First-principles data

With vdW-DF, we obtain for MgLu2CoO6 (R-3) a V/N of 11.2 Å3/atom.